| Compound | Symmetry | Case | Theory | Remark | Result |
|---|---|---|---|---|---|
| NiIr2Ge4 | - | slab model of the (001) surface, ~11 Å thick, indexed on the ordered crystal's axes | PBEsol | - | density of states within about 0.2 eV of the Fermi energy 0.514 states/eV per atom |
| Ga2LaSr | P-1, triclinic | gallium-site germanium (GeGa) (8-fold site), 1/16 substitution | PBEsol | - | density of states within about 0.4 eV of the Fermi energy 0.823 states/eV per atom |
| ordered Cd2Sn2.5Ge0.5O8 | P-1, triclinic | - | GW (G0W0 from r²SCAN) | - | calculated widest DOS gap near the Fermi level E_F 2.497 eV; calculated energy of the lowest unoccupied state relative to the highest occupied state 2.497 eV |
| ordered InAs0.5Sb0.5 | C2/m, monoclinic | - | PET-OMAD-S (machine-learned potential) | - | atomic volume 25.0 Å³ per atom |
| Mo2WS6 | - | tungsten-site scandium (ScW) in a sheet, 1/4 substitution | HSE06 | - | E_vac − E_F 6.13 eV |
| Sn3Ge3Si | Cm, monoclinic | neutral tin-site vacancy (VSn) (site 4 of 6), cell size N_atoms = 42 | optB88-vdW | doubtful | density of states within about 0.4 eV of the Fermi energy 0.193 states/eV per atom |
| LaZr2Ir2 | I4/mmm | neutral Zr vacancy, 25-atom cell | vdW-DF-C09 | - | density of states within about 0.4 eV of the Fermi energy 0.840 states/eV per atom |
| Pt2RhMg3 | P-3m1, trigonal | neutral antisite platinum on the magnesium sublattice (PtMg) (next to 7 Pt and 1 Rh), cell size N_atoms = 48 | rev-vdW-DF2 | - | density of states within about 0.4 eV of the Fermi energy 0.305 states/eV per atom |
| ordered Mg0.25Cd0.5Zn0.25O | Cm, monoclinic | magnesium-site indium (InMg) (site 1 of 2), 1/4 substitution | r2SCAN | - | substitutional energy 2.51 eV |
| Al2SSe2 | Imm2 | (100) surface, 11.4 Å film | rMS-RPBEl | doubtful: it includes the strain energy of another functional's geometry | surface energy per unit area 0.33 J m-2 |
| wurtzite-derived beryllium silicon nitride (010) surface | - | film thickness 8.6 Å | r2SCAN | - | ionization potential (IP) 6.54 eV |
| Sn2CdPbSe4 | C2/m, monoclinic | - | r2SCAN | - | atomic volume 27.0 Å³ per atom |